Simulation summary

## hexagonal MgHfHg6 in P-6m2, uniaxial strain ε = -0.75% along [0001]
r2SCAN meta-GGA results
DOS within ~0.2 eV of EF: 0.450 states/eV per atom
ΔE vs. the undeformed cell: 0.186 meV atom⁻¹
uniaxial stress (+ tensile, − compressive): -0.434 GPa

## trigonal NbVN2 in P3m1
DFT (PBE) results
DOS within ~0.2 eV of EF: 0.580 states/eV per atom
avg. Fermi velocity vF: 2.578 10⁵ m/s